C2H6Br2SSe (P21/c) | r²SCAN+D3(BJ) | shortest bond length from C to its first coordination sphere: 1.086 Å | d$_{max}$ from C to its first coordination shell: 1.091 Å
monoclinic Mo$_2$Cr$_2$C$_3$ (C2/m, monoclinic) | r2SCAN meta-GGA | shortest bond length from C to its first coordination sphere: 1.951 Å | d$_{max}$ from C to its first coordination shell: 2.184 Å
C24H12 (P21/c) | HSE06+D3 | shortest bond length from C to its first coordination sphere: 1.082 Å | d$_{max}$ from C to its first coordination shell: 1.418 Å
monoclinic C$_6$H$_4$Br$_2$S (P2$_1$/c, monoclinic) | HSE06+D3 | shortest bond length from C to its first coordination sphere: 1.079 Å | d$_{max}$ from C to its first coordination shell: 1.438 Å
monoclinic Ge$_3$Si$_2$C (Cm, monoclinic) | r2SCAN meta-GGA | shortest bond length from C to its first coordination sphere: 2.017 Å | d$_{max}$ from C to its first coordination shell: 2.057 Å
monoclinic VTi$_5$C$_6$ (C2/m, monoclinic) | r2SCAN meta-GGA | shortest bond length from C to its first coordination sphere: 2.120 Å | d$_{max}$ from C to its first coordination shell: 2.178 Å
monoclinic BaCF (C2/m, monoclinic) | HSE06 hybrid DFT | shortest bond length from C to its first coordination sphere: 1.252 Å | d$_{max}$ from C to its first coordination shell: 1.252 Å
monoclinic Ge$_3$Si$_4$C$_3$ (Cm, monoclinic) | r2SCAN meta-GGA | shortest bond length from C to its first coordination sphere: 1.897 Å | d$_{max}$ from C to its first coordination shell: 2.053 Å